At the r²SCAN with HSE06 band edges level, Va_V in tetragonal scheelite BiVO4 shows a trap level E_t − E_v (5-/1-) of 1.48 eV and a trap depth E_c − E_t (5-/1-) of 1.81 eV.
At the r²SCAN with HSE06 band edges level, La_Ca in Sr2CaBN3 (space group #123) (in the growth regime where the defect forms most readily) shows a defect formation enthalpy with the Fermi energy at midgap of -0.33 eV.
At the DFT (r2SCAN) level, beta-Bi2O3 shows a nearest-neighbour bond length d(Bi–O) of 2.11 angstrom.
At the r²SCAN+rVV10 level, the (110) surface plane of Mg2HgCdSe4 (space group #121) (top layer Mg2Se2, then HgCdSe2 and, on the other side, top layer HgCdSe2, then Mg2Se2) shows a surface energy averaged over both terminations of 0.51 J m⁻², an energy of occupied surface states above the valence band maximum of 0.15 eV and a mean surface stress (f_xx + f_yy)/2 (tension positive) of 0.2 N/m.
According to DFT (r2SCAN), the dilute limit of Mg doping in BaRu2Ge2 (space group #70) (remark: it replaces Ba; with a chemical potential of -1.6 eV for the replaced atom) has a heat of solution with respect to the pure elemental solute of 0.73 eV.
According to hybrid DFT (HSE06), the (1-10) surface plane of Na2ZrGe2O7 (space group #2) (top layer O, then O and Na, from the bulk band edges) has a VBM depth below vacuum of 7.59 eV.
At the DFT (r2SCAN) level, the (011) surface plane of Ca2AuZn (space group #38) (top layer half a plane of Ca, then Ca and Au and, on the other side, top layer half a plane of Ca, then Zn) shows a surface energy averaged over both terminations of 0.80 J m⁻² and a mean surface stress (f_xx + f_yy)/2 (tension positive) of 0.5 N/m.
At the DFT (r2SCAN) level, the (11-20) surface plane of NiAs-type CoS (top layer CoS, then CoS) shows a direction-averaged surface stress (tensile positive) of 0.7 N/m.
According to DFT (r2SCAN), the (10-10) surface of Hf9Mo4Si (space group P63/mmc) (ending in half a plane of Hf over 2 Hf and Si) has a work function of 3.61 eV.
At the r²SCAN with HSE06 band edges level, interstitial Al in chalcopyrite AgAlS2 (space group I-42d) shows a zero-phonon line energy E_ZPL for capture of an electron by the defect with charge +2 of 1.60 eV, a Franck–Condon shift for electron capture at charge +2 of 0.78 eV, a peak emission energy E_em for electron capture at charge +2 (if radiative) of 0.82 eV and an emission FWHM at 300 K for electron capture in charge state +2 of 0.49 eV.
According to hybrid DFT (HSE06), the H_i-H_i associate in cuprite Cu2O has a pair binding energy for p-type limit, E_F = E_v (energy cost of separating the pair) of 0.05 eV, a pair binding energy for E_F = E_v + E_g/2 (energy cost of separating the pair) of 1.19 eV and a pair binding energy for neutral defects (energy cost of separating the pair) of 1.19 eV.
At the r²SCAN+rVV10 level, the (1-10) surface plane of Tm2(C2O4)3·6H2O (space group #2) (top layer 3 H, then OH2 (out of O3H2), H, 2 O, 2 O (out of O3H2) and C) (remark: 4f levels left out) shows an energy per unit area to cleave the crystal of 42.5 meV Å⁻² and a direction-averaged surface stress (tensile positive) of 0.1 N/m.
At the r²SCAN+rVV10 level, the (100) surface of Cs3AlTe3 (space group P21/c) (ending in Cs over CsTe, from the bulk band edges) shows a conduction band minimum below the vacuum level of 1.13 eV.
According to DFT (r2SCAN), a random solid solution of Ag2.667Cu0.333AsS4 (space group #31) has an atomic volume of 22.0 Å³/atom.
At the hybrid DFT (HSE06) level, Sr_i in Sr3GeO5 (space group #130) (remark: further charges may be stable) shows a trap level E_t − E_v (0/2+) of 3.21 eV and a trap depth E_c − E_t (0/2+) of 1.42 eV.
According to r²SCAN with HSE06 band edges, V_F in BaSr3F8 (space group #221) has a number of unpaired spins in charge state +1 of 0.00, a number of unpaired spins in charge state 0 of 1 and a number of unpaired spins in charge state -1 of 0.00.
At the r²SCAN+rVV10 with HSE06 band edges level, Cd_Mg in MgCdSn2As4 (space group #82) (in the growth regime where the defect forms most readily) shows a defect formation enthalpy with the Fermi energy at midgap of 0.03 eV.
At the DFT (r2SCAN) level, neutral Va_V in L12 VRh3 (V-rich) shows a defect formation energy of 3.19 eV.
At the DFT (r2SCAN) level, the (10-11) surface plane of Zr5Sn3Si (space group #193) (top layer half a plane of Zr2Si, then Sn) shows an outward displacement of the outermost Zr atoms relative to the slab centre of -0.33 angstrom and an outward displacement of the outermost Si atoms relative to the slab centre of 0.23 angstrom.
At the r²SCAN with HSE06 band edges level, Se on Sb's site in orthorhombic ZnSb (space group Pbca) (in the growth that favours it most) shows a ΔE_f(q = +1) with the Fermi energy at the VBM of 1.30 eV, a ΔE_f(q = -1) with the Fermi energy at the VBM of 1.75 eV, a ΔE_f(q = -2) with the Fermi energy at the VBM of 2.46 eV and a ΔE_f(q = -3) with the Fermi energy at the VBM of 2.80 eV.
At the PBE0 level, the C_Al-H_i associate in alpha-Al2O3 (space group #167) (remark: C_Al–H_i(+2) may not be converged) shows a pair binding energy for (C_Al-H_i)^•• from C_Al^• + H_i^• (energy cost of separating the pair) of 1.15 eV.
At the DFT (r2SCAN) level, the F_O-Y_Zr associate in HfZrO4 (space group #7) (modeled as an ordered alloy) shows a minimum energy found with respect to the nearest pair for charge 0 and defect–defect distance 3.53 Å of 0.25 eV, a minimum energy found with respect to the nearest pair for charge 0 and defect–defect distance 3.69 Å of 0.24 eV, a minimum energy found with respect to the nearest pair for charge 0 and defect–defect distance 4.5 Å of 0.23 eV, a minimum energy found with respect to the nearest pair for charge 0 and defect–defect distance 4.75 Å of 0.27 eV, a minimum energy found with respect to the nearest pair for charge 0 and defect–defect distance 4.79 Å of 0.25 eV and a minimum energy found with respect to the nearest pair for charge 0 and defect–defect distance 4.82 Å of 0.23 eV.
At the PBE0 level, Sr_Hf in o-HfO2 (space group #29) (remark: the host may rearrange around Sr_Hf(+1)) shows a trap level E_t − E_v (0/1+) of 1.09 eV.
At the DFT (r2SCAN) level, the (001) surface plane of PbFCl-type NdOCl (top layer Cl, then Nd, from the bulk band edges) (remark: 4f levels left out) shows a VBM depth below vacuum of 7.53 eV.